When a 2D sheet of AuHO2 (uniaxial strain of -1.5% parallel to the shortest primitive vector) is calculated with r²SCAN (remark: doubtful), the ionization energy is 6.7 eV. We ran LDA on a 2D sheet of indium monotelluride (under an in-plane biaxial strain of +2%) and found that its ionization energy is 5.5 eV. We ran HSE06@PBE on a 2D sheet of boron arsenide and found that its ionization energy is 5.1 eV. When a 2D sheet of SnSSe (uniaxial strain of +2.4% parallel to the shortest primitive vector) is calculated with PBEsol+SOC (remark: doubtful), the ionization energy is 6.3 eV.